First-principles data

When the dissociation of adsorbed CCHCHCHCHC into adsorbed CCHCHCCHC and H on Ru(0001) is calculated with r²SCAN+rVV10//rev-vdW-DF2 (remark: not checked against measurements), the surface reaction energy ΔE, each adsorbate in its own cell is -0.29 eV.
We ran r²SCAN+rVV10//rev-vdW-DF2 on the reaction Mo((CH3)3CN)2Cl2* + B* → Mo((CH3)3CN)2Cl* + BCl* on Mo(110) (remark: this method puts whole depositions too far uphill) and found that its surface reaction energy ΔE, each adsorbate in its own cell is 0.69 eV.
When the elementary step hfac* + CH₃OH* → H(hfac)* + CH₃O* over Rh(111) (Hhfac: hexafluoroacetylacetone (enol), hfac: hexafluoroacetylacetonate) is calculated with rev-vdW-DF2 (remark: not checked against measurements), the surface reaction energy ΔE, each adsorbate in its own cell is -0.13 eV.
When the reaction O-AlEt2* → O-Al(CH2CH2)* + C2H6 (hydrogen transfer between ligands; following O-H* + AlEt3 → O-AlEt2* + C2H6; the grafted Al is bonded to one O and one OH of the surface) on hydroxylated α-cristobalite SiO₂(101) with 4.9 single silanols per nm² (1.63 nm² simulation cell) is calculated with RPBE//r²SCAN+rVV10 (remark: not checked against measurements), the reaction energy with products at infinite separation is 1.27 eV, the energy of reaction to the adsorbed products (desorption not included) is 1.41 eV and the desorption energy of the gaseous product is -0.14 eV.
When the elementary step BH₂OC(CF₃)(CHC(CF₃)(O))* → BH₂* + hfac* over Ir(111) (hfac: hexafluoroacetylacetonate) is calculated with rev-vdW-DF2 (remark: not checked against measurements; a bond is so stretched that an adsorbate may be little more than its pieces), the surface reaction energy ΔE, each adsorbate in its own cell is 0.08 eV.